Computed values

Task: estimate the DFT-r2SCAN result for Ga4N2PAs (Pmm2).
Answer: cell volume per atom 15.9 Å³ per atom